* hydrogen interstitial (H_i) in amorphous In-Ge oxide with In:Ge = 5:1: HISS (remark: a learned potential made the glass; not checked against measurements; some of its traps are shallow in r2SCAN, and may ionise in a larger cell) standard deviation over samples of the transition level (+1/-1, between each charge's most stable site) 0.20 eV